Calculated properties

vdW-DF-C09 run on V-Cr compound V7Cr (space group No. 139), (100) facet, 6.2 Å slab (remark: doubtful: it includes the strain energy of another functional's geometry) finished: surface energy = 3.15 J/m2